Formula & Functional & Remark & Result \\
\hline
amorphous In$_7$Sb$_{30}$Te$_{63}$ & r2SCAN+rVV10 & a learned potential made the glass & mass density (ρ) 5.812 g/cm3; Young modulus 20.8 GPa; CN_avg 2.71; bond length (mean) 2.878 Å; energy of formation ΔE$_f$ -0.0475 eV atom⁻¹ \\
amorphous Zn68In24Ge8 oxide & r2SCAN+rVV10 & a learned potential made the glass & mass density (ρ) 5.838 g/cm3; Young modulus 93.2 GPa; average cation coordination 4.55; bond length (mean) 2.020 Å; energy of formation ΔE$_f$ -1.62 eV atom⁻¹ \\
amorphous C62Si38 at 2.216 g/cm³ & r2SCAN+rVV10 & a learned potential made the glass & Young modulus 167 GPa; bond length (mean) 1.833 Å; energy of formation ΔE$_f$ 0.480 eV atom⁻¹; calculated pressure -5.1 GPa \\
amorphous (SiO$_2$)$_{0.882}$(TiO$_2$)$_{0.092}$(Sc$_2$O$_3$)$_{0.026}$ & r²SCAN & a learned potential made the glass & per-atom formation energy -2.975 eV atom⁻¹ \\
amorphous Ga81Zn19 oxide & r²SCAN & a learned potential made the glass & static relative permittivity 11.0 \\
amorphous (ZrO$_2$)$_{0.699}$(HfO$_2$)$_{0.226}$(Nb$_2$O$_5$)$_{0.075}$ & r2SCAN+rVV10 & a learned potential made the glass & mass density (ρ) 6.279 g/cm3; Young modulus 138 GPa; average cation coordination 6.57; bond length (mean) 2.117 Å; energy of formation ΔE$_f$ -3.55 eV atom⁻¹ \\
amorphous Sn62In27Ga6Si5 oxide & r²SCAN & a learned potential made the glass & static relative permittivity 14.5 \\
amorphous (ZrO$_2$)$_{0.46}$(HfO$_2$)$_{0.27}$(TiO$_2$)$_{0.27}$ & r2SCAN with HSE06's shift & a learned potential made the glass & calculated Tauc bandgap E$_g$ 4.54 eV; RI at 633 nm 2.201 \\
amorphous (HfO$_2$)$_{0.469}$(TiO$_2$)$_{0.25}$(SiO$_2$)$_{0.24}$(Al$_2$O$_3$)$_{0.042}$ & r2SCAN with HSE06's shift & a learned potential made the glass & calculated Tauc bandgap E$_g$ 4.54 eV; RI at 633 nm 1.975 \\
amorphous (In$_2$O$_3$)$_{0.393}$(Ga$_2$O$_3$)$_{0.316}$(SnO$_2$)$_{0.291}$ & r²SCAN & a learned potential made the glass & static relative permittivity 15.1 \\
amorphous Sn54In27Si19 oxide & r2SCAN with HSE06's shift & a learned potential made the glass & calculated Tauc bandgap E$_g$ 2.61 eV; RI at 633 nm 1.981 \\
amorphous (La$_2$O$_3$)$_{0.333}$(SiO$_2$)$_{0.667}$ & r2SCAN+rVV10 & a learned potential made the glass & mass density (ρ) 4.709 g/cm3; Young modulus 75.6 GPa; average cation coordination 5.69; bond length (mean) 2.211 Å; energy of formation ΔE$_f$ -3.43 eV atom⁻¹ \\
amorphous (TiO$_2$)$_{0.548}$(SiO$_2$)$_{0.376}$(Ta$_2$O$_5$)$_{0.075}$ & r2SCAN+rVV10 & a learned potential made the glass & mass density (ρ) 3.733 g/cm3; Young modulus 78.7 GPa; average cation coordination 4.77; bond length (mean) 1.816 Å; energy of formation ΔE$_f$ -3.12 eV atom⁻¹ \\
amorphous Ge16Se55S18Te11 & r2SCAN with HSE06's shift & a learned potential made the glass; this method failed a lab check: Tauc gap, between like materials & calculated Tauc bandgap E$_g$ 1.47 eV \\
amorphous Sn67Zn19Ge14 oxide & r²SCAN & a learned potential made the glass & static relative permittivity 14.6 \\
amorphous Si$_{11.5}$As$_{37}$Se$_{51.5}$ & a learned potential & - & mass density (ρ) 3.826 g/cm3; atomic density 32.17 atoms/nm³; ⟨CN⟩ 2.604 \\
amorphous Si57Mg29Al14 oxide & r²SCAN & a learned potential made the glass & calculated energy gap including band tails 4.33 eV \\
amorphous Sb$_{43}$Te$_{57}$ & r2SCAN with HSE06's shift & a learned potential made the glass & RI at 1550 nm 4.995 \\
amorphous Ge$_6$Se$_{94}$ & r²SCAN & a learned potential made the glass & static relative permittivity 7.76 \\
amorphous Al70Li18Si12 oxide & r²SCAN & a learned potential made the glass & static relative permittivity 7.77 \\
amorphous Al66Si34 oxide & r²SCAN & a learned potential made the glass & static relative permittivity 7.08 \\
amorphous (SiO$_2$)$_{0.64}$(BaO)$_{0.36}$ & r2SCAN+rVV10 & a learned potential made the glass & mass density (ρ) 3.767 g/cm3; Young modulus 57.1 GPa; average cation coordination 5.36; bond length (mean) 2.259 Å; energy of formation ΔE$_f$ -3.14 eV atom⁻¹ \\
amorphous (HfO$_2$)$_{0.519}$(ZrO$_2$)$_{0.328}$(Al$_2$O$_3$)$_{0.058}$(SiO$_2$)$_{0.095}$ & r2SCAN with HSE06's shift & a learned potential made the glass & calculated Tauc bandgap E$_g$ 5.31 eV; RI at 633 nm 2.041 \\
amorphous (In$_2$O$_3$)$_{0.281}$(SnO$_2$)$_{0.561}$(Ga$_2$O$_3$)$_{0.158}$ & r²SCAN & a learned potential made the glass & static relative permittivity 15.1 \\
amorphous Sb$_{48}$Te$_{29}$Se$_{23}$ & r2SCAN with HSE06's shift & a learned potential made the glass & RI at 1550 nm 4.707 \\
amorphous Bi41La30W19Te10 oxide & r2SCAN with HSE06's shift & a learned potential made the glass & calculated Tauc bandgap E$_g$ 3.59 eV; RI at 633 nm 2.088 \\
amorphous Ge$_6$As$_{15}$S$_{79}$ & r2SCAN+rVV10 & a learned potential made the glass & mass density (ρ) 2.511 g/cm3; Young modulus 12.1 GPa; CN_avg 2.27; bond length (mean) 2.184 Å; energy of formation ΔE$_f$ -0.0414 eV atom⁻¹ \\
amorphous Ge$_{20}$Sb$_{15}$Te$_{37}$Se$_{28}$ & r2SCAN with HSE06's shift & a learned potential made the glass & RI at 1550 nm 3.705 \\
amorphous Si52B48 oxynitride with 52% N & r2SCAN with HSE06's shift & a learned potential made the glass & calculated Tauc bandgap E$_g$ 4.98 eV; RI at 633 nm 1.721 \\
amorphous Hf57Al23Zr13La7 oxynitride with 40% N & r2SCAN with HSE06's shift & a learned potential made the glass & calculated Tauc bandgap E$_g$ 3.55 eV; RI at 633 nm 2.290 \\
amorphous (ZrO$_2$)$_{0.675}$(Al$_2$O$_3$)$_{0.199}$(Y$_2$O$_3$)$_{0.126}$ & r²SCAN & a learned potential made the glass & static relative permittivity 18.0 \\
amorphous (Al$_2$O$_3$)$_{0.527}$(Y$_2$O$_3$)$_{0.259}$(HfO$_2$)$_{0.214}$ & r2SCAN with HSE06's shift & a learned potential made the glass & calculated Tauc bandgap E$_g$ 5.89 eV; RI at 633 nm 1.821 \\